Simulation summary

Crystal & Space group & Functional & Remark & Formation energy from the elements [eV per atom] \\
\hline
InAlPSb & P3m1 & PBE & - & -0.15 \\
Ge3SSe2 & P-3m1 & LAK & doubtful: it includes the strain energy of another functional's geometry & 0.00 \\
GeHfO4 & P-6m2 & PBEsol & - & -2.38 \\
LiCaF3 & Pm-3m & PET-MAD-S 1.6 (machine-learned potential) & - & -3.69 \\
FeTaO2Se2 & P2/m & LAK & doubtful: it includes the strain energy of another functional's geometry & -1.37 \\
Sc2HfO5 & Cmc21 & MACE-MPA-0 (machine-learned potential) & - & -3.72 \\
HfZr3Se8 & I-42m & PBE & - & -1.08 \\
CdZn2SnSe2Te2 & Cmm2 & PBE & - & -0.40 \\
InBAlN3 & P3m1 & PBEsol & - & -0.46 \\
Li2Ca2AsSb & P4mm & r2SCAN & doubtful: it includes the strain energy of another functional's geometry & -0.86 \\
Cd3Hg3Se2Te4 & P3m1 & PBE+D3(BJ) & doubtful: it includes the strain energy of another functional's geometry & -0.26 \\
ScRh6AsP3 & P-6 & PBEsol & doubtful: it includes the strain energy of another functional's geometry & -0.85 \\